DFT results

[HSE06 hybrid DFT] AgB2Fe2Ni3O10 (No. 55): calculated band gap = 1.94 eV
[r2SCAN+rVV10] Hg2Zn3Te5 (P-4m2): volume = 30.6 Å³ per atom
[r2SCAN meta-GGA] NO3ScY2 (No. 160): volume = 13.9 Å³ per atom
[r2SCAN meta-GGA] B2NZr2 (No. 166): density = 6.57 g/cm³, energy above competing phases = 51 meV/atom, cohesive energy = 7.08 eV/atom, states at Fermi level = 0.22 per eV per atom
[r2SCAN meta-GGA] Ba3CS (C2/m): density = 4.02 g/cm³, energy above competing phases = 133 meV/atom, cohesive energy = 4.22 eV/atom, states at Fermi level = 0.38 per eV per atom
[r2SCAN meta-GGA] FePPd2Zn (No. 129), (113) facet: work function = 4.58 eV
[DD-RSH-CAM] MgS (P-43m): calculated band gap = 5.79 eV
[r2SCAN meta-GGA] triclinic sodium trifluorocuprate: net magnetic moment = 0.00 μB per atom
[r2SCAN meta-GGA] Nb2O3V (No. 99): calculated band gap = 0.00 eV
[r2SCAN+rVV10] AlF2NSeSi (No. 14): density = 3.45 g/cm³, energy above competing phases = 96 meV/atom, cohesive energy = 5.21 eV/atom
[r2SCAN+U+rVV10] NiO5Sb2Zn (No. 1): density = 5.70 g/cm³, energy above competing phases = 105 meV/atom
[DFT (PBEsol)] C2FeRuY2 (No. 132): bulk modulus = 149 GPa
[r2SCAN+D4] AgBiLi2 (No. 62): net magnetic moment = 0.00 μB per atom
[the RPA on the spins' coupling (on r2SCAN+U's orbitals)] Mn4SiTe2 (No. 139): lead of parallel spins by the RPA = -455 meV per magnetic atom
[diffusion Monte Carlo on cohesion (with LDA's fixed nodes, against r2SCAN)] calcium ferrite-type MgAl2O4 (Pnma): correction by diffusion Monte Carlo to the cohesive energy = -0.06 eV per atom
[r2SCAN meta-GGA] Ru2O3 (R-3c): volume = 10.5 Å³ per atom